With HSE06, we obtain for a neutral W-on-Mo antisite (14-fold site) in WMo in R3 (32-atom cell) a DOS within ~0.4 eV of E_F of 0.343 states/eV per atom.
With vdW-DF2, we obtain for Pt₄Ni₄Ru₄Ti₃Ta in No. 71 a DOS within ~0.4 eV of E_F of 0.878 states/eV per atom.